Calculated properties

formula  case  method  remark  log10(R_W(110)/R_SiO₂) for uptake at 150 °C  log10(R_W(110)/R_SiO₂) for uptake at 250 °C  log10(R_W(110)/R_SiO₂) for uptake at 350 °C
clean W(110) compared with amorphous SiO₂ with an OH density of 4.1 nm⁻²  initial uptake of Hf(NO3)4 after the inhibitor bis(dimethylamino)dimethylsilane (100 Pa; a layer with a one-molecule gap in each cell wherever it stays), precursor at 10 Pa  transition-state theory on r2SCAN+rVV10 (no better than guessing on published processes)  this method missed its lab check on sticking probabilities; first steps on ideal surfaces, not a film's selectivity; one patch of a glass that a learned potential made; the slab has a lower form; this approach missed its lab check on selectivity; uptake on SiO2 may be too high; uptake on W(110) may be too high  2.0  2.0  2.3